First-principles data

Calculations on HfCl4 adsorbed on a full inhibitor layer of ethanol (bound by EtOH + OH* → C2H5O* + H2O; 4.1 per nm²) on a-TiO2 with an OH site density of 4.1 sites/nm² (lateral cell area: 1.46 nm²) with HSE06-D3(BJ)//r2SCAN+rVV10 (remark: not checked against measurements; includes a rearrangement of the surface; one patch of a glass that a learned potential made) yield an adsorption energy for molecular (undissociated) adsorption, negative if favourable of -1.94 eV.
Calculations on Te-site Hf in free-standing 2H-MoTe2 single layer with dielectric-dependent range-separated hybrid r2SCAN (remark: such values missed their lab check) yield a transition level ε(0/1+) measured from the VBM of 0.36 eV, a donor ionization energy (0/1+) of 1.55 eV and a (+1/0) charge transition level relative to the vacuum level of -5.04 eV.
Calculations on the gas-phase DI channel e⁻ + TiCl3(OSiH3) → 2e⁻ + TiCl2(OSiH3)⁺ + Cl with ωB97M-V//ωB97X-D3(BJ) (remark: not checked against measurements) yield a thermodynamic threshold (T = 0 K) of 12.25 eV.
Calculations on a Fe-for-In substitution in bixbyite In2O3 (In site surrounded by 6 O atoms averaging 2.18 Å away, m_tot(q = +2) = 3 μB, m_tot(q = +1) = 4 μB, q = +1 not in its ground-state configuration) with DFT-HSE06 (remark: a lower electronic state was found; the carrier changes its orbital on the way; from an extrapolated curve; such barriers missed their lab check, and real ones can be far lower) yield a classical activation energy for electron capture at charge +2, from the CC diagram of 0.33 eV.
Calculations on an In atom (bonded to 5 O at 2.07 to 2.22 Å) in low-density amorphous InGaZnO4 (5.24 g/cm³) (non-defective cell, melt-quench realization 8) with LAK on r2SCAN geometries (remark: such values missed their lab check, which had only other elements; a learned potential made the glass) yield a ¹¹⁵In quadrupolar coupling constant C_Q of 246 MHz.
Calculations on a Cu interstitial defect in zinc-blende AlP in #216 (defects of charge +1, ignoring scattering from mobile carriers) with HSE06 (partly with r2SCAN force constants) + T-matrix and Boltzmann transport (remark: the same calculation in r2SCAN missed its lab check on dopants that give free carriers; the defect's scattering is probably a little low) yield a 300 K lattice thermal conductivity at a defect density of 1E17 cm-3 of 105 W m-1 K-1, a lattice thermal conductivity (LTC) with 1 × 10^18 defects/cm^3 at room temperature of 101 W m-1 K-1, a lattice thermal conductivity (LTC) with 1 × 10^19 defects/cm^3 at room temperature of 83.8 W m-1 K-1, a lattice thermal conductivity κL (300 K, 1e20 defects/cm³) of 46.6 W m-1 K-1 and a κL at room temperature with 1 × 10²¹ defects/cm³ of 17.7 W m-1 K-1.
With DFT-r2SCAN, we obtain for a Zn atom (bonded to 4 O; 3.93 Å from the defect) at interstitial H (charge +1; as a hydroxyl; nearest metals Zn at 2.4 Å, Zn at 2.6 Å, Zn at 2.6 Å, In at 2.7 Å and In at 2.8 Å) in a-In-Zn-O (cation ratio In:Zn = 1:2) (remark: such values missed their lab check; a learned potential made the glass) a ⁶⁷Zn NQCC (C_Q) of 25.2 MHz and a quadrupolar asymmetry parameter ηQ of 0.31.
With ωB97M-V//r2SCAN+rVV10, we obtain for the reaction In* + F* + SiBr4(g) → InBr* + SiFBr3(g) at a top In atom (originally bonded to 6 F) on InF3(01-12) (1.17 nm² cell) (remark: not checked against measurements) a ligand uptake energy (negative = exothermic) of -1.04 eV.
Calculations on the Ge–O bond-breaking reaction between the F⁻ ion and Ge(OH)3-OH under aqueous conditions (3 extra explicit H2O, [etchant] = 1 M, associative pathway) with r2SCAN-D4/SMD//B3LYP-D4 (remark: this method missed its lab check; the change with temperature is unreliable) yield a log10 of the pseudo-first-order Eyring rate constant per bond in s⁻¹ at 80 °C and 1 mol/L etchant of 3.4.
With rev-vdW-DF2, we obtain for *CH3C(O)CHCHCHCH → *CH3C(O)CHCHCHC + *H over Rh(211) (remark: not checked against measurements) a surface reaction energy ΔE, each adsorbate in its own cell of -0.60 eV.
With DFT-HSE06, we obtain for ZrCuGa in #194 (r²SCAN geometry) (remark: the lattice has imaginary phonons at 295 K in one or more functionals) a G/A (ballistic) across (0001) of 0.611 ×10¹⁵ S/m², a G/A (ballistic) across (10-10) of 0.552 ×10¹⁵ S/m², a G/A (ballistic) across (11-20) of 0.565 ×10¹⁵ S/m² and a G/A (ballistic) across (10-11) of 0.613 ×10¹⁵ S/m².
Calculations on one Sr atom on free-standing graphene with a divacancy rebuilt as three pentagons and three heptagons with rev-vdW-DF2 on r2SCAN+rVV10 geometries (remark: the same calculation in r2SCAN+rVV10 missed its lab check) yield a binding strength at the deepest site, measured from the isolated atom (positive if bound) of 2.79 eV, a penetration transition-state energy vs. free atom of 6.68 eV, an energy change from an adatom on the pristine sheet to the most stable site of -1.86 eV and an energy of the penetration transition state referenced to the adatom on the pristine sheet of 7.61 eV.
Calculations on an N atom (in C5H16NSi2; bonded to H and 2 Si, and to Ru of the surface) of reacted SiMe3(NHSiMe3) (split into C5H16NSi2 (on Ru) and CH3 (on Ru)) on bare RuAl(110) (coverage 1.00 per nm²) with r2SCAN on r2SCAN+rVV10 geometries (remark: other products may be lower) yield a N Bader charge (ground state) of -1.82 e, a N Bader charge (core-hole state, incl. hole charge) of -1.55 e and a ΔN_Bader of the adsorbate (core-hole state minus ground state, overestimates charge transfer) of 0.65.
Calculations on V_O–2H complex near the interface of m-HfO2(001) on a-SiO2 (m-HfO2 side of interface 1, defect-interface separation 1.5 Å) with DFT-r2SCAN (remark: one site in one model; not checked against measurements) yield a passivation reaction energy (negative if exothermic) exchanging atoms with H2 molecules (Fermi level at mid-gap of monoclinic HfO2) of -1.55 eV.
With transition-state theory on HSE06-D3(BJ)//r2SCAN+rVV10, we obtain for the reaction O-Hf(NEtMe)3* → O-Hf(NEtMe)(NMeCHMe)* + HNEtMe (hydrogen transfer between ligands; following O-H* + Hf(NEtMe)4 → O-Hf(NEtMe)3* + HNEtMe; the grafted Hf is bonded to two O of the surface) on hydroxylated monoclinic HfO2(-111) with 2.3 terminal and 2.3 bridging OH/nm² (1.31 nm² slab cell) (remark: not checked against measurements; the products lie above the transition state) a log10 of the rate constant in s⁻¹ from the start of the path at 100 °C of -6.5, a log10 of the rate constant in s⁻¹ from the start of the path at 200 °C of -2.4, a log10 of the rate constant in s⁻¹ from the start of the path at 300 °C of 0.3 and a log10 of the rate constant in s⁻¹ from the start of the path at 400 °C of 2.2.
With HSE06-D3(BJ)//r2SCAN+rVV10, we obtain for the etch step (*O)3SiCl + HF(g) + H2O(g) → (*O)3SiF + HCl(g) + H2O(g) (HF replacing Cl, with H2O as the proton's relay) on SiO2(101) (α-cristobalite, 4.9 Cl/nm²) (periodic slab with a lateral area of 1.63 nm²) a calculated thin-slab bandgap (before the etch step, surface states included) of 7.76 eV, an E_HOMO − E_vac of the slab before reaction of -9.28 eV, a pre-reaction lowest unoccupied energy level of the slab with respect to vacuum of -1.52 eV, a calculated thin-slab bandgap (transition state, surface states included) of 7.29 eV, a calculated gap between the highest occupied and lowest unoccupied levels of the thin slab, surface states included, after the step and loss of any gaseous product of 7.76 eV and an E_HOMO of the reacted slab (E_vac = 0, any gas product removed) of -9.33 eV.